DFT results

According to r2SCAN meta-GGA, NdCrOS2 (C2/m) has a Curie temperature excluding 4f moments of 75 K, a magnetic ordering temperature in the mean-field approximation with 4f moments omitted of 157 K, a Curie–Weiss temperature excluding 4f moments of 152 K, a total magnon bandwidth W_mag of 48 meV, a spin-wave stiffness coefficient of 30 meV Å² and a micromagnetic exchange stiffness of 0.43 pJ/m.
At the r2SCAN+U level, double perovskite Tb2NiMnO6 shows a Curie temperature excluding 4f moments of 126 K, a magnetic ordering temperature in the mean-field approximation with 4f moments omitted of 183 K, a Curie–Weiss temperature excluding 4f moments of 172 K, a total magnon bandwidth W_mag of 83 meV, a spin-wave stiffness coefficient of 75 meV Å² and a micromagnetic exchange stiffness of 1.4 pJ/m.
According to r2SCAN meta-GGA, DyFe2Si2 (I4/mmm) has a Curie temperature excluding 4f moments of 976 K, a magnetic ordering temperature in the mean-field approximation with 4f moments omitted of 1610 K, a Curie–Weiss temperature excluding 4f moments of 1610 K and a total magnon bandwidth W_mag of 721 meV.
According to r2SCAN+U, Dy2V2O7 (Fd-3m) has a Curie temperature excluding 4f moments of 60 K, a magnetic ordering temperature in the mean-field approximation with 4f moments omitted of 86 K, a Curie–Weiss temperature excluding 4f moments of 86 K, a total magnon bandwidth W_mag of 59 meV, a spin-wave stiffness coefficient of 108 meV Å² and a micromagnetic exchange stiffness of 0.69 pJ/m.
According to r2SCAN+U, Nd2Mo2O7 (I4_1/a) has a Curie temperature excluding 4f moments of 167 K, a magnetic ordering temperature in the mean-field approximation with 4f moments omitted of 253 K, a Curie–Weiss temperature excluding 4f moments of 253 K, a total magnon bandwidth W_mag of 93 meV, a spin-wave stiffness coefficient of 153 meV Å² and a micromagnetic exchange stiffness of 1.7 pJ/m.
At the r2SCAN meta-GGA level, Pr3Fe5O12 (Ia-3d) shows a Curie temperature excluding 4f moments of 594 K, a magnetic ordering temperature in the mean-field approximation with 4f moments omitted of 936 K, a Curie–Weiss temperature excluding 4f moments of -1030 K, a total magnon bandwidth W_mag of 145 meV, a spin-wave stiffness coefficient of 898 meV Å² and a micromagnetic exchange stiffness of 7.0 pJ/m.
At the r2SCAN+U level, samarium chromate(V) (I4_122) shows a Curie temperature excluding 4f moments of 33 K, a magnetic ordering temperature in the mean-field approximation with 4f moments omitted of 46 K, a Curie–Weiss temperature excluding 4f moments of 46 K, a total magnon bandwidth W_mag of 46 meV, a spin-wave stiffness coefficient of 77 meV Å² and a micromagnetic exchange stiffness of 0.37 pJ/m.
According to r2SCAN+U, Na3SmMn3O3(AsO4)3 (P6_3/m) has a Curie temperature excluding 4f moments of 35 K, a magnetic ordering temperature in the mean-field approximation with 4f moments omitted of 129 K, a Curie–Weiss temperature excluding 4f moments of 129 K, a total magnon bandwidth W_mag of 34 meV, a spin-wave stiffness coefficient of 14 meV Å² and a micromagnetic exchange stiffness of 0.21 pJ/m.
At the r2SCAN meta-GGA level, DyNi4Au (F-43m) shows a Curie temperature excluding 4f moments of 132 K, a magnetic ordering temperature in the mean-field approximation with 4f moments omitted of 223 K, a Curie–Weiss temperature excluding 4f moments of 223 K and a total magnon bandwidth W_mag of 523 meV.
At the r2SCAN+U level, ErCrO4 (I4_122) shows a Curie temperature excluding 4f moments of 47 K, a magnetic ordering temperature in the mean-field approximation with 4f moments omitted of 67 K, a Curie–Weiss temperature excluding 4f moments of 67 K, a total magnon bandwidth W_mag of 66 meV, a spin-wave stiffness coefficient of 100 meV Å² and a micromagnetic exchange stiffness of 0.52 pJ/m.